Compound	Case	Theory	Remark	Standard deviation of the whole ESR pattern from In, Ga and H hyperfine splittings [mT]	Standard deviation of the whole ESR pattern from In, Ga and H hyperfine splittings (without the nucleus that adds most) [mT]	Participation ratio of the spin (as a share of a cell of about 170 atoms)
amorphous InGaZnO4	O vacancy (charge +1; the missing O was bonded to 1 In, 1 Ga and 1 Zn; nearest metals Ga at 1.7 Å, Zn at 2.1 Å, In at 2.4 Å, Zn at 3.0 Å and Ga at 3.5 Å)	r2SCAN meta-GGA	not checked against measurements; a learned potential made the glass; this form is never the stable one in HSE06	86.6	21.4	0.036